First-principles data

Calculations on NaCrSe2 (space group R-3m) with DFT-r2SCAN yield a formation energy from the elements of -1.10 eV atom⁻¹. With DFT-r2SCAN, we obtain for Er2SiO4S (space group Cmce) a formation energy from the elements of -3.37 eV atom⁻¹. Calculations on NbO(AsO4) (space group P4/n) with DFT-r2SCAN yield a formation energy from the elements of -2.11 eV atom⁻¹. Calculations on Ba2ZrSnO6 (space group Fm-3m) with DFT-r2SCAN yield a formation energy from the elements of -3.06 eV atom⁻¹. Calculations on CsTiCl3 (space group C2/m) with r²SCAN+U+rVV10 yield a formation energy from the elements of -2.12 eV atom⁻¹. In the lab, CsTiCl3 (P63/mmc) shows a formation enthalpy of -245.7 kcal/mol. With DFT-r2SCAN, we obtain for CrRh2Te4 (space group C2/m) a formation energy from the elements of -0.43 eV atom⁻¹. With DFT-r2SCAN, we obtain for hexagonal BiPO4 (space group P3121) a formation energy from the elements of -2.08 eV atom⁻¹. Measurements on BiPO4 (monoclinic, P21/c) find a formation enthalpy of -1173 kJ/mol. Calculations on CuRuF7 (space group Imma) with DFT-r2SCAN yield a formation energy from the elements of -1.92 eV atom⁻¹. With DFT-r2SCAN, we obtain for HgBeSe2 (space group Pna21) a formation energy from the elements of -0.57 eV atom⁻¹. Calculations on lanthanum oxide nitrate (space group Pcca) with r²SCAN+rVV10 yield a formation energy from the elements of -1.89 eV atom⁻¹. Calculations on BaSrAs2 (space group P-62m) with r²SCAN+rVV10 yield a formation energy from the elements of -1.30 eV atom⁻¹. With DFT-r2SCAN, we obtain for RbLiCrO4 (space group P31c) a formation energy from the elements of -2.16 eV atom⁻¹. With DFT-r2SCAN, we obtain for RbPd2F5 (space group Imma) a formation energy from the elements of -1.86 eV atom⁻¹. With r²SCAN+rVV10, we obtain for Cd4SeS3 (space group R3m) a formation energy from the elements of -0.76 eV atom⁻¹. With r²SCAN+rVV10, we obtain for Au2TeS (space group Cm) a formation energy from the elements of -0.06 eV atom⁻¹. Calculations on palladium hexafluoroantimonate (space group P-1) with r²SCAN+rVV10 yield a formation energy from the elements of -2.24 eV atom⁻¹.